## amorphous InGaO_x (In/Ga = 1/1), O atom (bonded to 2 In and 1 Ga; 2.18 Å from the defect) at an O vacancy holding one H (charge -1; as H on metal; the missing O was bonded to 1 In and 3 Ga; nearest metals In at 1.5 Å, Ga at 1.7 Å, Ga at 2.1 Å, Ga at 2.7 Å and Ga at 3.0 Å)
HSE06 on r²SCAN geometries results
remark: such values missed their lab check; a learned potential made the glass; metals trap two of the electrons, and in HSE06 such forms are almost never as stable as charge +1; includes a lasting rearrangement of the glass; the sign means little, as η is near 1
¹⁷O quadrupolar coupling constant C_Q: -5.89 MHz

## hydroxylated bixbyite In2O3(111), with 3.4 bridging OH per nm², surface O atom (bonded to H and In, and to Zn of the adsorbate; 0.8 Å above the adsorbate-free surface's top heavy atom) beside the adsorbed product of the step O-ZnEt* + H2O → O-Zn(OH)* + C2H6 (earlier: ZnEt2 binds at O-H and loses Et as C2H6), coverage 0.56 per nm²
r²SCAN on r²SCAN+rVV10 geometries results
remark: the product may have lower forms
Q_Bader of O (ground state): -1.27 e
Bader charge of O with the core hole (hole charge included): -0.80 e